DFT results

Task: estimate the G0W0 with spin-orbit coupling result for HgCd2O3 [R-3m].
Answer: computed band-gap energy 1.3 eV

Q: What does r2SCANh give for monoclinic K16N15ClO16F32 [Cm]?
A: The computed band-gap energy is 3.2 eV.

Task: estimate the HSE06 result for tetragonal SiSe2 [I-42d].
Answer: computed band-gap energy 3.3 eV
As measured, SiSe2 (phase not stated) has a band gap of 2.4 eV.

Q: What does r2SCAN give for tetragonal Lu2Pd2Pb [P4/mbm]?
A: The computed band-gap energy is 0.0 eV.